First-principles data

Hf₃VP₄ in P3m1, on the lattice of Hf3TiP4 / SevenNet-l3i5 (machine-learned potential) (remark: without LO-TO splitting) / highest zone-center phonon 343 cm⁻¹
Rh₅Ni in P4/mmm / MACE-MPA-0 (machine-learned potential) (remark: without LO-TO splitting) / highest zone-center phonon 222 cm⁻¹